First-principles data

TiZr<sub>2</sub>Si<sub>6</sub> in C222, no. 21 / PBEsol / volume 15.5 Å3/atom
Al2B3N5 in R3m, -0.75% biaxial strain in the (0001) plane / LDA / volume 7.4 Å3/atom
BiCaBaSbO<sub>6</sub> in R3, no. 146 / PBEsol / volume 14.8 Å3/atom
Ga<sub>2</sub>In<sub>2</sub>Sb<sub>3</sub>As in P3m1, no. 156 / PBEsol (remark: without LO-TO splitting) / maximum zone-center phonon frequency (no LO-TO splitting) 213 cm⁻¹